Ti3P-type Ta3Si | r2SCAN+rVV10 | density ρ 14.23 g/cm^3 | decomposition energy (negative if stable) -20 meV atom⁻¹ | cohesion energy 7.95 eV/atom | electronic density of states at the Fermi level N(EF) 0.50 per eV per atom [expt.: density 14.11 g/cm³ (PTi3 type)]
Ag5GeO4 (P21/c) | r²SCAN | density ρ 7.72 g/cm^3 | decomposition energy (negative if stable) -5 meV atom⁻¹ | cohesion energy 3.61 eV/atom
rhombohedral Ge1 O3 Sn1 (R-3) | r2SCAN+rVV10 | density ρ 5.44 g/cm^3 | decomposition energy (negative if stable) 22 meV atom⁻¹ | cohesion energy 4.94 eV/atom
monoclinic Cd12 Cr1 Hg11 O24 (Cm) | r²SCAN | density ρ 8.47 g/cm^3 | decomposition energy (negative if stable) 85 meV atom⁻¹ | cohesion energy 2.74 eV/atom
tetragonal Au2 Sc1 (I4/mmm) | r²SCAN | density ρ 13.28 g/cm^3 | decomposition energy (negative if stable) -94 meV atom⁻¹ | cohesion energy 4.47 eV/atom | electronic density of states at the Fermi level N(EF) 0.34 per eV per atom
monoclinic Fe5 Ni7 (C2/m) | r2SCAN+rVV10 | density ρ 8.70 g/cm^3 | decomposition energy (negative if stable) 47 meV atom⁻¹ | cohesion energy 4.98 eV/atom | electronic density of states at the Fermi level N(EF) 0.64 per eV per atom
LiFe6Ge5 (R-3m) | r²SCAN | density ρ 7.28 g/cm^3 | decomposition energy (negative if stable) 0 meV atom⁻¹ | cohesion energy 4.18 eV/atom | electronic density of states at the Fermi level N(EF) 0.41 per eV per atom [expt.: LiFe6Ge5 (monoclinic, C2/m): density 7.16 g/cm³ (directly measured, not X-ray density)]
MgZr36C24 (R-3), no spin | r²SCAN | density ρ 6.17 g/cm^3 | cohesion energy 7.15 eV/atom | electronic density of states at the Fermi level N(EF) 0.475 per eV per atom
CeSmSi (I4/mmm) | r2SCAN+rVV10 | density ρ 7.02 g/cm^3 | decomposition energy (negative if stable) -40 meV atom⁻¹ | electronic density of states at the Fermi level N(EF) 0.87 per eV per atom
Cu8HfSn3S12 (P1) | B3LYP | density ρ 4.59 g/cm^3 | decomposition energy (negative if stable) 20 meV atom⁻¹
Y36VW5O72 (P-1) | r²SCAN | density ρ 5.77 g/cm^3 | decomposition energy (negative if stable) 18 meV atom⁻¹ | cohesion energy 7.09 eV/atom | electronic density of states at the Fermi level N(EF) 0.21 per eV per atom
orthorhombic Fe2 O5 Ti1 (Cmcm) | r2SCAN+U | density ρ 4.34 g/cm^3 | decomposition energy (negative if stable) 28 meV atom⁻¹ [expt.: density 4.4 g/cm³ (pseudobrookite)]
monoclinic NaNiO2 | r2SCAN+U+rVV10 | density ρ 4.86 g/cm^3 | decomposition energy (negative if stable) -27 meV atom⁻¹ [expt.: density 4.72 g/cm³ (monoclinic low-temperature form)]
monoclinic Ca2 Mn1 O6 Zr1 (P21/c) | r2SCAN+U | density ρ 4.61 g/cm^3 | decomposition energy (negative if stable) 3 meV atom⁻¹
monoclinic In2 Mg7 (C2/m) | r²SCAN | density ρ 3.31 g/cm^3 | decomposition energy (negative if stable) 18 meV atom⁻¹ | cohesion energy 1.95 eV/atom | electronic density of states at the Fermi level N(EF) 0.38 per eV per atom
rhombohedral N4 Sc5 (R-3m) | r2SCAN+rVV10 | density ρ 4.04 g/cm^3 | decomposition energy (negative if stable) 16 meV atom⁻¹ | cohesion energy 6.48 eV/atom | electronic density of states at the Fermi level N(EF) 0.29 per eV per atom
α-Zr(SO4)2 | r2SCAN+rVV10 | density ρ 3.69 g/cm^3 | decomposition energy (negative if stable) -133 meV atom⁻¹ | cohesion energy 5.27 eV/atom [expt.: density 3.68 g/cm³ (α, single crystal, X-ray density, X-ray diffraction)]
tetragonal Ag1 Hf2 (I4/mcm) | r2SCAN+rVV10 | density ρ 12.66 g/cm^3 | decomposition energy (negative if stable) 219 meV atom⁻¹ | cohesion energy 5.40 eV/atom | electronic density of states at the Fermi level N(EF) 1.28 per eV per atom
orthorhombic Ge7 La4 (C2221) | r²SCAN | density ρ 6.56 g/cm^3 | decomposition energy (negative if stable) 1 meV atom⁻¹ | cohesion energy 4.72 eV/atom | electronic density of states at the Fermi level N(EF) 0.39 per eV per atom
antiperovskite Mg3AsN (Pm-3m) | r²SCAN | density ρ 3.64 g/cm^3 | decomposition energy (negative if stable) -34 meV atom⁻¹ | cohesion energy 3.46 eV/atom
tetragonal As1 Hg1 Pd5 (P4/mmm) | r²SCAN | density ρ 11.75 g/cm^3 | decomposition energy (negative if stable) -36 meV atom⁻¹ | cohesion energy 3.74 eV/atom | electronic density of states at the Fermi level N(EF) 0.35 per eV per atom
hexagonal Ag2 Nd1 Zn3 (P6/mmm) | r²SCAN | density ρ 8.29 g/cm^3 | decomposition energy (negative if stable) 0 meV atom⁻¹ | electronic density of states at the Fermi level N(EF) 0.44 per eV per atom
ZnWO4 (P2/c) | r2SCAN+rVV10 | density ρ 7.98 g/cm^3 | decomposition energy (negative if stable) -75 meV atom⁻¹ | cohesion energy 5.74 eV/atom [expt.: density 7.872 g/cm³ (sanmartinite (wolframite type), 298 K, X-ray density, X-ray diffraction)]
cubic Fe31 Sr1 (Fm-3m) | r²SCAN | density ρ 7.71 g/cm^3 | decomposition energy (negative if stable) 154 meV atom⁻¹ | cohesion energy 4.42 eV/atom | electronic density of states at the Fermi level N(EF) 0.74 per eV per atom